Task: estimate the PBEsol on HSE06 geometries result for an O vacancy with added H (charge +1; 0.1 Å into the Si from the interface; nearest its centre are Si at 0.9 Å, H at 1.0 Å and Si at 2.1 Å) in a stack of Si4O5N2/Si(001) (remark: atoms' shifts narrowly missed their lab check; one small model of the interface).
Answer: initial-state O 1s binding-energy shift caused by the defect (one atom 3.0 Å from the defect's centre, the higher in value of 2 sorts there) 0.36 eV, initial-state Si 2p binding-energy shift caused by the defect (one atom 3.3 Å from the defect's centre) 0.37 eV, initial-state O 1s binding-energy shift caused by the defect (one atom 3.4 Å from the defect's centre) 0.65 eV, initial-state N 1s binding-energy shift caused by the defect (one atom 3.4 Å from the defect's centre) 0.31 eV, initial-state Si 2p binding-energy shift caused by the defect (one atom 3.6 Å from the defect's centre) 0.84 eV and initial-state N 1s binding-energy shift caused by the defect (one atom 3.7 Å from the defect's centre) 0.44 eV

Task: estimate the r2SCAN on HSE06 geometries result for the B–F complex (B_Ga–F_N) in gallium(III) nitride (GaN) (charge +1, spin 1/2, about C1 symmetry, nucleus: Ga with 3 N at 1.95 to 1.96 Å, with the most spin) (remark: this charge is never the stable one; the isotropic part lacks core polarization; in a test radical the isotropic part was over 25% off the all-electron value).
Answer: isotropic ⁶⁹Ga hyperfine coupling a 2304 MHz and axial ⁶⁹Ga hyperfine coupling b (A∥ = a + 2b) 83.6 MHz

Task: estimate the optB86b-vdW on r2SCAN geometries result for sodium impurity atoms dissolved in molybdenum monocarbide (MoC) (P-6m2, no. 187) (rich limits set by the pure elements or spontaneous vacancies, ignoring other compounds) (remark: not checked against measurements).
Answer: equilibrium activation energy of diffusion as an interstitial, from its most stable site (Mo-rich) 5.32 eV and equilibrium activation energy of diffusion as an interstitial, from its most stable site (C-rich) 5.77 eV

Q: What does r2SCAN on HSE06 geometries give for the F–N complex (F_O–N_O) in tetragonal germania (charge +1, spin 1/2, about C2v symmetry, nucleus: N with 3 Ge at 1.89 to 1.97 Å, part of the defect and with the most spin)?
A: The quadrupole coupling eQVzz/h of ¹⁴N is 3.27 MHz and the net spin on the atom (in its Voronoi cell) is 0.870 electrons.

Task: estimate the HSE result for N at the O site near the GaN(0001) interface with Al2O3 on top (4.6 Å into the amorphous Al2O3 from interface 2, the N face, (000-1), of GaN against Al2O3, at a site bonded to 3 Al) (remark: one site in one model).
Answer: net spin moment (charge state -1) 0.00 μB, length of the N atom's shortest bond, to Al (charge state -1) 1.830 Å and intrinsic atomic orbital (IAO) charge of the N atom (charge state -1) -1.12 e

Q: What does r2SCAN+rVV10//rev-vdW-DF2 give for the reaction SiH2SiH2* → 2 SiH2* on Co/Si-terminated CoSi2(110) (remark: not checked against measurements)?
A: The reaction energy (each species adsorbed separately) is 0.36 eV.

Task: estimate the rev-vdW-DF2 result for an adlayer of PtCp on Si-terminated PtSi(011) (axes b < a < c) (1.58 nm² cell) (remark: a lone adsorbate has a lower form).
Answer: work function (0.6 per nm²) 4.28 eV and mean Bader charge per adsorbate (0.6 per nm²) -0.44 e

Q: What does optB86b-vdW on r2SCAN geometries give for Sb substituting for Ta in tantalum disilicide (TaSi2) (P6222, no. 180) (rich limits set by the pure elements or spontaneous vacancies, ignoring other compounds) (remark: not checked against measurements)?
A: The solution energy (Ta-rich, Sb from bulk Sb) is 5.71 eV and the solution energy (Si-rich, Sb from bulk Sb) is 4.34 eV.

Q: What does r2SCAN+rVV10 give for anatase TiO2 with 1 Nd for Ti and 1 Ta for Ti in 16 formula units (lowest arrangement found, stress-free, space group P1) (remark: not checked against measurements)?
A: The shortest lattice constant is 3.782 Å, the middle lattice constant is 3.808 Å, the longest lattice constant is 9.921 Å, the volume per formula unit is 35.71 Å³ and the largest displacement from an ideal site is 0.72 Å.

Q: What does r²SCAN give for cleavage through a sheet of Sb on Rh sites in the (111) plane of Rh (Fm-3m) (4.0 Sb per nm² or 1 per 4 primitive cells of the plane, neutral cell, cut between atomic planes 2.19 Å apart)?
A: The rigid separation energy (rigidly separated, far apart) is 3.701 J/m².

Task: estimate the r2SCAN+rVV10 result for the reaction Ge2H6(g) → GeH3* + GeH3* (dissociative adsorption) at two top atoms that face each other across a trough (bare Si and bare Si) on otherwise H-terminated Si(110) (1.25 nm² cell).
Answer: zero-point correction to the adsorption energy before reaction 0.01 eV and zero-point correction to the reaction energy (from the separated reactants to the product) 0.06 eV

Q: What does r2SCAN molecular dynamics give for one impact of a neutral 15 eV Ar atom on β-phase Si3N4(0001), clean and reconstructed (incident along the normal, on a line that passes 1.78 Å from N 0.8 Å below the top and 0.46 Å from Si 1.9 Å below the top, slab at 0 K, depths below the host's highest atom, negative above it) (remark: one trajectory, not a mean)?
A: The gain in potential energy (at 1.3 fs) is -0.03 eV, the gain in potential energy (at 8.9 fs) is 0.10 eV, the gain in potential energy (at 16.7 fs) is 0.94 eV, the gain in potential energy (at 24.9 fs) is 3.66 eV, the gain in potential energy (at 35.3 fs) is 9.31 eV and the gain in potential energy (at 37.8 fs) is 9.62 eV.

Task: estimate the RPBE on r2SCAN geometries result for amorphous W39Si23N38 with one W atom replaced by In (mean over sites) (remark: not checked against measurements; a learned potential made the glass; some hops differ from the host atom's; only 1 site gave a value; sites were chosen for an easy hop of the host's atom).
Answer: activation energy of the vacancy hop relative to W's own (barrier difference less binding) -0.72 eV

Q: What does ωB97X-D3(BJ) give for gaseous La(OEt)3⁻ (doublet, anion of: triethoxolanthanum)?
A: The La-O distance (center to ligand) is 2.225 Å, the smallest O-La-O angle is 106 degrees and the largest O-La-O angle is 107 degrees.

Q: What does PBE0-D3(BJ) on r2SCAN+rVV10 geometries give for one H2O molecule in non-crystalline CaMgSi2O6 (remark: not checked against measurements; a learned potential made the glass; for the intact gas, which may also react with the glass; in some cells the gas reacts beyond the saddle, or a lower path may be missing, or one of the path's saddles is unconfirmed, so the barrier may be too low)?
A: The barrier to permeation (highest point of the easiest path through the glass, relative to the free gas, median over 5 cells) is 0.38 eV and the barrier to diffusion (highest point of the easiest path through the glass, relative to the lowest site, median over 5 cells) is 1.71 eV.

Q: What does RPBE on r2SCAN geometries give for amorphous Pd80Si20 with one Pd atom replaced by Mg (mean over sites) (remark: the same calculation in r2SCAN missed its lab check; a learned potential made the glass; some hops differ from the host atom's; only 1 site gave a value; sites were chosen for an easy hop of the host's atom)?
A: The activation energy of the vacancy hop relative to Pd's own (barrier difference less binding) is -0.16 eV.

Q: What does HSE06 on r2SCAN geometries give for an H atom (of a hydroxyl; nearest O at 0.973 and 1.97 Å; its O has Zn at 1.88 Å (which has 4 O), Zn at 1.90 Å (3 O)) at interstitial H (charge -1; as a hydroxyl; nearest metals Zn at 2.4 Å, Zn at 2.4 Å, Ga at 2.5 Å, Zn at 2.9 Å and Zn at 3.1 Å) in amorphous Ga-Zn oxide (Ga:Zn = 1:2) (remark: such values missed their lab check, which had only other elements; a learned potential made the glass; metals trap two of the electrons, and in HSE06 such forms are almost never as stable as charge +1; includes a lasting rearrangement of the glass)?
A: The quadrupole coupling C_Q of ²H is 0.267 MHz and the field-gradient asymmetry η is 0.05.

Task: estimate the ωB97X-D3(BJ) result for the gas-phase proton-transfer reaction GeH3OCH3 + CH3OH → GeH2(OCH3)2 + H2.
Answer: activation entropy at 298 K and 1 bar (from separated reactants, singlet path) -166.9 J/(mol K) and zero-point contribution to the activation enthalpy (from separated reactants, singlet path) -5.7 kJ/mol

Task: estimate the r2SCAN ΔSCF on r2SCAN+rVV10 geometries result for an I atom (bonded to Ti of the surface) of reacted SiH2I2 (split into H2ISi (on O and Ti) and I (on Ti)) on clean (101)-oriented anatase-type TiO2 surface (coverage 0.86 per nm²) (remark: not checked against measurements; other products may be lower).
Answer: core-level I 3d5/2 binding-energy shift (relative to I bonded to Si in gaseous SiH2I2) -2.76 eV, initial-state part of the I 3d5/2 shift (relative to I bonded to Si in gaseous SiH2I2) -1.02 eV and final-state (screening) part of the I 3d5/2 shift (relative to I bonded to Si in gaseous SiH2I2) -1.74 eV

Q: What does harmonic transition-state theory on optB88-vdW//rev-vdW-DF2 give for the dissociation of adsorbed Ni(CO)4 into adsorbed Ni(CO)3 and CO on Si-terminated NiSi2(111) with 7.8 preadsorbed Cl atoms per nm² (1.15 nm² cell) (remark: the same calculation in rev-vdW-DF2 missed its lab check on clean surfaces' barriers; no saddle was found on the path; may be too fast, as any rise to the separated fragments isn't counted)?
A: The log10 of the forward rate constant in s⁻¹ (200 °C) is 3.3, the log10 of the forward rate constant in s⁻¹ (300 °C) is 5.6, the log10 of the forward rate constant in s⁻¹ (400 °C) is 7.3 and the log10 of the reaction probability per collision from the gas (300 °C, if the layer doesn't block it) is -7.1.

Task: estimate the r2SCAN on HSE06 geometries result for the Mg–Mg complex (Mg_Ga–Mg_Ga) in beta-gallium(III) oxide (C2/m, no. 12) (charge +1, spin 3/2, on the Ga site with 6 O at a mean 2.00 Å and the Ga site with 6 O at a mean 2.00 Å, about C1 symmetry, nucleus: Mg with 6 O at 1.97 to 2.15 Å, part of the defect, 2.15 Å from the atom with the most spin) (remark: the isotropic part lacks core polarization).
Answer: isotropic ²⁵Mg hyperfine coupling a 1.25 MHz and axial ²⁵Mg hyperfine coupling b (A∥ = a + 2b) 0.05 MHz

Task: estimate the r2SCAN on HSE06 geometries result for Zn on Al's site next to interstitial H in wurtzite AlN (P63mc) (charge +1, spin 1/2, about Cs symmetry, nucleus: N with 3 Al at 1.86 to 1.90 Å and 1 Zn at 1.89 Å, 3.35 Å from the atom with the most spin, mean of 2 alike) (remark: in a test radical the isotropic part was over 25% off the all-electron value).
Answer: isotropic ¹⁴N hyperfine coupling a 5.65 MHz and axial ¹⁴N hyperfine coupling b (A∥ = a + 2b) 6.04 MHz

Q: What does r2SCAN-D4//ωB97X-D3(BJ) give for the post-reaction complex of the ligand exchange Hf(CH3)I3 + Al(CH3)3 → Hf(CH3)2I2 + Al(CH3)2I in the gas phase (singlet) (remark: not checked against measurements)?
A: The enthalpy at 298 K relative to the separated reactants is -48.8 kJ/mol.

Q: What does r2SCAN+rVV10 give for the reaction GeH4 → GeH3* + H* (dissociative adsorption) on bare Al(111) facet (1.10 nm² cell)?
A: The Ge-H distance at the transition state (a bond that the reaction breaks) is 1.83 Å and the lower bound on the transition state's imaginary frequency is 683 cm-1.

Task: estimate the LAK on r2SCAN geometries result for an O atom (bonded to 2 In and 2 Zn; 3.34 Å from the defect) at interstitial H (charge +1; as a hydroxyl; nearest metals Zn at 2.2 Å, Zn at 2.4 Å, Zn at 2.5 Å, Zn at 2.6 Å and Zn at 3.0 Å) in amorphous indium-zinc oxide (1:5 In:Zn) (remark: such values missed their lab check; a learned potential made the glass; includes a lasting rearrangement of the glass).
Answer: quadrupole coupling C_Q of ¹⁷O -2.31 MHz

Task: estimate the r2SCAN+rVV10 result for a 4-atom Pd cluster on a free monolayer of MoS2, with one top S in 16 missing (lowest form found, unreacted with the surface) (remark: this method missed its lab check; each separated part has a vacancy of its own; the flat form isn't level).
Answer: binding energy per atom against isolated adatoms (positive if bound) -1.20 eV, energy to detach one atom as an isolated adatom -1.36 eV and energy to split into adsorbed clusters of 2 and 2 atoms -1.11 eV

Q: What does r2SCAN+rVV10 give for the band of the Hf-O stretch of OH bonded to Hf (mixed with the torsion of OH bonded to Hf; one mode per cell) at the reacting site before the step O-H* + InMe3 → O-InMe2* + CH4 on OH-covered monoclinic HfO2(-111) (2.3 terminal OH nm⁻², 2.3 bridging OH nm⁻²) (1.3 nm² cell) (remark: not checked against measurements)?
A: The infrared intensity (per cell, field normal to the surface) is 2.7 km/mol.

Task: estimate the HSE result for Pd on a lattice site in diamond (carbon) (in its lowest form at each charge).
Answer: change in formation energy at a hydrostatic volume change of -1.5% (charge -1, Fermi level at the valence band top) 593 meV, change in formation energy at a hydrostatic volume change of +1.5% (charge -1, Fermi level at the valence band top) -578 meV, change in formation energy at -2% biaxial strain in the (001) plane in the most favourable orientation (charge -1, Fermi level at the valence band top) 1248 meV, change in formation energy at +2% biaxial strain in the (001) plane in the most favourable orientation (charge -1, Fermi level at the valence band top) -1607 meV, change in formation energy at -1% strain under uniaxial stress along [110] in the most favourable orientation (charge -1, Fermi level at the valence band top) 287 meV and change in formation energy at +1% strain under uniaxial stress along [110] in the most favourable orientation (charge -1, Fermi level at the valence band top) -403 meV

Q: What does RPBE//rev-vdW-DF2 give for NH3* → NH2* + H* on Mo(321) precovered with 7.2 Cl/nm² (1.11 nm² cell)?
A: The activation barrier from the adsorbed reactant is 1.20 eV, the reverse activation barrier from the separately adsorbed products is 1.60 eV and the energy of the transition state less that on the clean surface, both relative to the gas is 0.59 eV.

Task: estimate the rev-vdW-DF2 result for the reaction AlCl* → Al* + Cl* on Al-terminated D023-ZrAl3(110) (remark: this method missed its lab check).
Answer: activation barrier from the adsorbed reactant 0.27 eV and energy of the transition state relative to the gas-phase reactant -1.59 eV

Task: estimate the r2SCAN with a full core hole result for an O atom (neighbours Zn at 1.94 Å (which has 4 O), In at 2.11 Å (6 O), In at 2.15 Å (5 O)) in amorphous In-Zn oxide (In:Zn = 2:1) (defect-free, quenched sample 3, 1 eV broadening, energy scale calibrated to ZnO's measured peak) (remark: not checked against measurements; a learned potential made the glass).
Answer: peak cross-section of the O K-edge absorption (1st of 2 peaks) 0.84 Mb and peak cross-section of the O K-edge absorption (2nd of 2 peaks) 0.76 Mb

Q: What does HSE06-D3(BJ)//r2SCAN+rVV10 give for the etch step *Al + *OH + HBr(g) → *Al-Br + H2O(g) (HBr turning OH into H2O) on hydroxylated α-Al2O3(0001) slab with a terminal OH density of 5.1 nm⁻² and a bridging OH density of 5.1 nm⁻² (1.37 nm² cell) (remark: not checked against measurements; a barrierless path may exist; a higher saddle may lie on the way; other bonds change too; the saddle covers only a later part of the step; the saddle covers only part of the step)?
A: The reverse barrier (from the adsorbed products) is 0.12 eV.